V3Ru2 (space group P4/mmm)
functional: SevenNet-0 (machine-learned potential)
bulk modulus: 224 GPa

La4Al2O (space group I4/mmm), using the La4In2O cell parameters
functional: HSE06 hybrid DFT
bulk modulus: 48 GPa

HfTiCu (space group Cmmm)
functional: DFT (PBEsol)
bulk modulus: 131 GPa

CrRu2ZnCd (space group Pmmn)
functional: PET-OMat-S (machine-learned potential)
bulk modulus: 107 GPa

Sn2TeSe6 (space group P-31m)
functional: rev-vdW-DF2
bulk modulus: 29 GPa

NiAs-type niobium monosulfide, NiAs-type before relaxation
functional: DFT-LDA
bulk modulus: 209 GPa

SrLa2HfO6 (space group R-3)
functional: DFT (PBEsol)
bulk modulus: 99 GPa

L12 AgCu3 (space group Pm-3m)
functional: EAM (force field)
bulk modulus: 107 GPa

NbMoC2 (space group P-6m2)
functional: HSEsol
bulk modulus: 352 GPa

CsSnBiBr6 (space group P312)
functional: PET-OMat-S (machine-learned potential)
bulk modulus: 9 GPa

MgTiF6 (magnesium hexafluorotitanate) (space group R-3)
functional: HISS
remark: doubtful: the cell may not be fully relaxed
bulk modulus: 43 GPa

Co2Pd2Ni3 (space group Cm)
functional: DFT (PBEsol)
bulk modulus: 219 GPa

GaAl2As3 (space group P3m1)
functional: r2SCAN meta-GGA
bulk modulus: 75 GPa

Cd3Hg3S4Te2 (space group P3m1)
functional: Stillinger-Weber (force field)
bulk modulus: 54 GPa

MgAl2Se2S2 (space group C2)
functional: MACE-MPA-0+D3(BJ) (machine-learned potential)
bulk modulus: 49 GPa

CsRbSrH4 (space group Cmcm)
functional: r2SCAN meta-GGA
bulk modulus: 16 GPa

CdGa2 (space group I4/mmm)
functional: DFT (PBEsol)
bulk modulus: 58 GPa

Hf3GeN (space group Cmcm)
functional: PET-MAD-S 1.6 (machine-learned potential)
bulk modulus: 155 GPa

Sc4TiMnPt6 (space group P-3m1)
functional: PET-OMat-S (machine-learned potential)
bulk modulus: 140 GPa

CoGaAl2 (space group Cmcm)
functional: r2SCAN meta-GGA
bulk modulus: 121 GPa

Co2NiIn3 (space group P4/mmm)
functional: PET-OMat-S (machine-learned potential)
bulk modulus: 115 GPa

BaFeNiP2 (space group F222)
functional: MACE-MPA-0 (machine-learned potential)
bulk modulus: 93 GPa

Nb4Cu (space group Fmmm)
functional: MACE-MPA-0 (machine-learned potential)
bulk modulus: 161 GPa

Ag2CdSiSe2Te2 (space group Fmm2)
functional: PET-OMAD-S (machine-learned potential)
bulk modulus: 50 GPa